Calculated properties

r²SCAN+rVV10 run on charge-compensated Ca-doped tetragonal Hf0.5Zr0.5O2 (P42/nmc) with Ca on 3.12% of cation sites and vacancies on 1.56% of O sites, lattice-matched to the polar phase's (001) plane under -1% biaxial strain, own minimum-energy orientation, cation disorder from a single Zr16Hf15CaO63 SQS (remark: not checked against measurements) finished: mean high-frequency relative permittivity = 4.88
r2SCAN run on polar orthorhombic (Pca21) HfO2 with N on 3.12% of the anion sites and F on 3.12% of the anion sites, fully relaxed Hf32O60N2F2 supercell (remark: not checked against measurements) finished: mean high-frequency relative permittivity = 4.73
PBEsol run on ZrO2 in the tetragonal P42/nmc phase with 12.5% cerium substitution on the cation sublattice, lattice-matched to the polar phase's (111) plane under 0% biaxial strain, own minimum-energy orientation, cation disorder from a single Zr28Ce4O64 SQS (remark: not checked against measurements) finished: mean high-frequency relative permittivity = 5.90
LDA run on polar Pca2₁ phase of ZrO2 with 12.5 cat.% Ga and F on 6.25% of anion sites, σ = 0, single SQS configuration, Zr28Ga4O60F4 (remark: not checked against measurements) finished: mean high-frequency relative permittivity = 5.22
LDA run on monoclinic (P21/c) Hf0.25Zr0.75O2 with Sc on 6.25% of the cation sites and compensating vacancies on 1.56% of the O sites, stress-free, one quasi-random Zr23Hf7Sc2O63 cell (remark: not checked against measurements) finished: mean high-frequency relative permittivity = 5.17
r2SCAN run on Gd/Nb co-doped tetragonal HfO2 (P42/nmc) with 12.5% Gd and 12.5% Nb on the cation sites, σ = 0, single SQS configuration, Hf24Gd4Nb4O64 (remark: not checked against measurements; the tetragonal cell is distorted, and is tetragonal only on average) finished: mean high-frequency relative permittivity = 4.82
PBEsol run on P42/nmc-phase ZrO2 with 12.5% Gd and 6.25% Ce cation substitution, compensated by vacancies on 3.12% of the O sites, σ = 0, single SQS configuration, Zr26Gd4Ce2O62 (remark: not checked against measurements; the tetragonal cell is distorted, and is tetragonal only on average) finished: mean high-frequency relative permittivity = 5.56
r2SCAN run on monoclinic (P21/c) ZrO2 with La on 6.25% of the cation sites, Ti on 3.12% of the cation sites and compensating vacancies on 1.56% of the O sites, stress-free, one quasi-random Zr29La2TiO63 cell (remark: not checked against measurements) finished: mean high-frequency relative permittivity = 4.83